Calculated properties

Zr₂Br₃Cl [Pm] / DD-r2SCANH with spin-orbit coupling / theoretical band gap Eg 0.61 eV
SrEu2Cl6 [Immm] / r2SCAN meta-GGA / theoretical band gap Eg 1.57 eV
Ga₂Ca₅As₆ [Pbam] / r2SCAN meta-GGA / theoretical band gap Eg 0.38 eV
Ca₄Sb₂O [P2₁/m] / r2SCAN+rVV10 / theoretical band gap Eg 0.97 eV